DFT results

Within RPBE on rescaled r2SCAN geometries, an extra C atom in amorphous TaN (in one cell, at the highest saddle of the easiest endless path, with nearby atoms N 1.87, Ta 2.04, Ta 2.05, Ta 2.20 Å away, without zero-point energy) (remark: not checked against measurements; for H in metallic glasses such barriers are mostly above the measured ones; a learned potential made the glass) is found to have an activation energy of permeation (per atom, from diamond) of 3.12 eV. gaseous SbOF2 (name: difluorooxoantimony) was studied in B2GP-PLYP-D3(BJ)//ωB97X-D3(BJ) (remark: not checked against measurements; a ground state's spin is unsure), where its adiabatic ionization energy equals 11.08 eV. The Hᵢ–Ga_{Al} pair in α-alumina (charge state +1) was studied in r2SCAN (remark: such values missed their lab check), where its initial-state O 1s binding-energy shift from the perfect crystal (one atom 3.2 Å from the defect's centre) equals 0.68 eV, its initial-state O 1s binding-energy shift from the perfect crystal (one atom 3.4 Å from the defect's centre, the lower in value of 2 sorts there) equals 0.35 eV and its initial-state O 1s binding-energy shift from the perfect crystal (one atom 3.4 Å from the defect's centre, the higher in value of 2 sorts there) equals 0.44 eV. Within CCSD(T) with measured sublimation enthalpies and rev-vdW-DF2's formation energy of the solid, the reaction 3 Ir(Me-amd)(CO)2(g) + 5/3 Si3H8(g) → Ir3Si5(s) + 3 CH3CHNCH3(g) + 3 HCN(g) + 6 CO(g) + 49/6 H2(g) (Me-amd: N,N'-dimethylacetamidinate) is found to have a reaction enthalpy at 298 K of -0.15 eV. Within RPBE//rev-vdW-DF2, the (131) surface of TiSi2 in Fddd (outer planes as cut: TiSi2/TiSi/Si/TiSi2 at depths of 0.0/1.7/1.8/2.3 Å, axes: 4.8 × 8.3 × 8.5 Å) (remark: not checked against measurements; the surface reconstructs far from this termination) is found to have a work function of 3.86 eV. Experimentally, TiSi2 (Fddd) has a work function of 4 eV. gaseous InCl(NH2) (name: amidochloroindium) was studied in ωB97M-V//ωB97X-D3(BJ), where its In 5s share of the extra electron's orbital in the relaxed anion equals 45 %, its In 5p share of the extra electron's orbital in the relaxed anion equals 19 %, its N 2p share of the extra electron's orbital in the relaxed anion equals 15 %, its Cl 3p share of the extra electron's orbital in the relaxed anion equals 12 %, its share of the extra electron's orbital in the relaxed anion that lies outside the free atoms' occupied shells equals 4 % and its root-mean-square radius of the extra electron's orbital in the relaxed anion equals 2.1 Å. Within RPBE ΔSCF on r2SCAN+rVV10 geometries, a Zr atom (bonded to 4 Cl, and to Ni of the surface) of intact adsorbed ZrCl4 on bare NiAl(110) surface (at a coverage of 1.08/nm²) (remark: not checked against measurements; less sure for a transition metal in a compound) is found to have a core-level Zr 3d5/2 binding-energy shift (relative to Zr bonded to 4 Cl in gaseous ZrCl4, after adding the adsorbate-free surface's work function) of -3.91 eV. Ir(EtCp)(chd) adsorbed on Ir(111) precovered with 1.2 (EtCp) per nm² (1.61 nm² cell, chd: 1,3-cyclohexadiene) was studied in rev-vdW-DF2, where its shortest bond from adsorbate C to surface Ir equals 2.23 Å, its shortest bond from adsorbate H to surface Ir equals 1.83 Å, its longest C-C bond length within the adsorbate equals 1.54 Å, its longest Ir-C bond length within the adsorbate equals 2.30 Å and its C-H bond length within the adsorbate equals 1.23 Å. the gas-phase dissociative ionization e⁻ + ReO(OH) → ReO + OH⁺ + 2 e⁻ was studied in CCSD(T)//ωB97X-D3(BJ) (remark: not checked against measurements; some of this molecule's thresholds have a large triples correction; a ground state's spin is unsure; lacks the spin-orbit correction), where its thermochemical threshold energy at 0 K equals 17.89 eV. The C vacancy in 4H-silicon carbide (4H, C(k) site, q = +2, defect concentration 1×10²⁰ cm⁻³, free-carrier scattering neglected) was studied in r2SCAN + T-matrix and Boltzmann transport (remark: this method missed its lab check on dopants that give free carriers; the defect's scattering is probably a little low; a lower structure may have been missed; this charge state may not be the stable one), where its lattice thermal conductivity at 300 K (perpendicular to c) equals 195 W/(m K) and its lattice thermal conductivity at 300 K (along c) equals 173 W/(m K). a free-standing (-101) film of 8 cation layers cut from monoclinic (P21/c) Hf0.5Zr0.5O2 (Hf and Zr in alternate planes, in-plane lattice relaxed, with areas as cut, bare) was studied in r2SCAN on r2SCAN+rVV10 geometries (remark: not checked against measurements), where its surface energy (mean of both faces) equals 1.48 J/m2, its energy relative to the bulk monoclinic (P21/c) phase equals 404.7 meV per cation and its magnitude of the difference between its faces' vacuum levels equals 0.00 eV. MoO(NH₃)Cl₂* decomposition to MoO(NH₃)Cl* + Cl* over Mo/N-terminated β-Mo₂N(001) was studied in harmonic transition-state theory on RPBE//rev-vdW-DF2, where its log10 of the forward rate constant in s⁻¹ (200 °C) equals 12.8, its log10 of the forward rate constant in s⁻¹ (300 °C) equals 12.8, its log10 of the forward rate constant in s⁻¹ (400 °C) equals 12.8 and its log10 of the backward rate constant in s⁻¹ (300 °C, per site at unit coverages) equals 10.0. the gas-phase dissociation InF2(NH2)⁻ → InF2 + NH2⁻ was studied in ωB97M-V//ωB97X-D3(BJ) (remark: not checked against measurements), where its dissociation energy at 0 K equals 3.88 eV. the aqueous half-reaction [Ru(OH)(H2O)5]²⁺ + H⁺ + e⁻ ⇌ [Ru(H2O)6]²⁺ was studied in LC-ωPBE-D3(BJ)/SMD//B3LYP-D4 with no outer waters (remark: the same calculation in ωB97M-V/SMD missed its lab check; the method's mean absolute error on like measurements is 0.44 V), where its standard reduction potential vs SHE equals 0.57 V. An O atom (bonded to 1 In and 3 Zn; 3.76 Å from the defect) at interstitial H (charge +1; as a hydroxyl; nearest metals Zn at 2.5 Å, Zn at 2.5 Å, Zn at 2.5 Å, Zn at 2.6 Å and Zn at 2.7 Å) in a-In-Zn-O (cation ratio In:Zn = 1:5) was studied in r2SCAN (remark: not checked against measurements; a learned potential made the glass; without the cell's charged background, about 0.2 eV higher per unit of positive charge; with the core hole its sign may differ), where its initial-state O 1s binding-energy shift (relative to its element's mean in the defect-free film) equals 0.45 eV and its initial-state O 1s binding-energy shift (relative to the same atom without the defect) equals 0.12 eV. The reaction N-H* + Mo(NtBu)2(NMe2)2 → N-Mo(NtBu)2(NMe2)* + HNMe2 (Mo(NtBu)2(NMe2)2 = bis(tert-butylimido)bis(dimethylamido)molybdenum) on AlN(0001) fully covered by NH₂ and NH₃ in a 3:1 ratio, one per top Al site (10 Pa gas pressure, 1.00 nm² cell) was studied in transition-state theory on HSE06-D3(BJ)//r2SCAN+rVV10 (remark: r2SCAN+rVV10 missed its lab check on sticking probabilities; a lower path may exist; crowded by its periodic images; the polar slab has an unscreened field), where its log10 of the net rate per site in s⁻¹, ignoring competing reactions (150 °C) equals -9.9, its log10 of the net rate per site in s⁻¹, ignoring competing reactions (250 °C) equals -9.1, its log10 of the net rate per site in s⁻¹, ignoring competing reactions (350 °C) equals -8.5 and its log10 of the net rate per site in s⁻¹, ignoring competing reactions (450 °C) equals -8.1.